We ran PET-OMat-S (machine-learned potential) on Co2GeNi2Si in P-6m2, #187 and found that its atomic volume is 11.3 A^3/atom.